1. Sr2Cr2O7 (C2/m, No. 12): r2SCAN+U elastic constant (C44) 34.3 GPa, elastic constant (C55) 40.0 GPa, elastic constant (C66) 20.4 GPa, elastic constant (C15) -13.3 GPa, elastic constant (C25) 21.6 GPa, elastic constant (C35) 5.1 GPa
2. C6H4Cl2N2NiO (P2/c, No. 13): r2SCAN+rVV10 elastic constant (C11) 55.5 GPa, elastic constant (C12) 13.5 GPa, elastic constant (C13) 10.5 GPa, elastic constant (C22) 42.2 GPa, elastic constant (C23) 19.8 GPa, elastic constant (C33) 58.0 GPa
3. Sr2CuAg2 (C2/m, No. 12): r2SCAN elastic constant (C46) 0.3 GPa
4. V4Co5Sb5 (I-4): r2SCAN elastic constant (C16) 0.6 GPa
5. CoNi9Pt2 (P4/mmm, No. 123): r2SCAN elastic constant (C11) 304 GPa, elastic constant (C12) 170 GPa, elastic constant (C13) 181 GPa, elastic constant (C33) 303 GPa, elastic constant (C44) 130 GPa, elastic constant (C66) 111 GPa
6. Co2PS3 (P21, No. 4): r2SCAN elastic constant (C46) -5.7 GPa
7. KCo(HCO2)3 (C2/c, No. 15): r2SCAN+U elastic constant (C44) 19.7 GPa, elastic constant (C55) 22.4 GPa, elastic constant (C66) 11.0 GPa, elastic constant (C15) 10.7 GPa, elastic constant (C25) 9.8 GPa, elastic constant (C35) 12.9 GPa
8. chalcopyrite ZnSiP2: r2SCAN elastic constant (C11) 149 GPa, elastic constant (C12) 62.3 GPa, elastic constant (C13) 67.9 GPa, elastic constant (C33) 148 GPa, elastic constant (C44) 77.6 GPa, elastic constant (C66) 75.2 GPa